First-principles data

Formula & Symmetry & System & Theory & Result \\
\hline
CrGeTe$_3$ & - & 2D form, on the lattice of CrSiTe3 & GGA-PBEsol & largest spin moment on one atom 2.981 μB \\
Cs$_2$NaFeF$_6$ & No. 225 & -3% biaxial strain in the (001) plane & GGA-PBEsol & largest spin moment on one atom 4.114 μB; energy relative to the unstrained cell 7.460 meV/atom; mean in-plane stress, positive in tension -2.356 GPa \\